Simulation summary

- Y-doped wurtzite GaN with Y on 33.3% of cation sites, single-domain, fully relaxed Ga₃₂Y₁₆N₄₈ supercell, one special quasi-random structure: DFT (PBEsol) (remark: the same calculation in r2SCAN+rVV10 missed its lab check) piezoelectric coefficient d33 18.4 pm/V, piezoelectric coefficient d31 -8.0 pm/V, piezoelectric coefficient d15 -6.0 pm/V, effective piezoelectric coefficient d33,f of a clamped film along c 9.47 pm/V
- polar orthorhombic (Pca21) Hf0.5Zr0.5O2 with La on 6.25% of the cation sites, compensating vacancies on 1.56% of the O sites and uncompensated vacancies on 1.56% of the O sites, stress-free, one quasi-random Hf15Zr15La2O62 cell, single domain, axis 1 the long one and 3 along the polarization as counted from fluorite: DFT (PBEsol) (remark: not checked against measurements; the gap is narrow, which makes responses unsure) piezoelectric coefficient d33 -3.1 pm/V, piezoelectric coefficient d31 -2.1 pm/V, piezoelectric coefficient d32 -3.0 pm/V, piezoelectric coefficient d15 -3.5 pm/V, piezoelectric coefficient d24 7.8 pm/V, effective piezoelectric coefficient d33,f of a clamped film along c -4.77 pm/V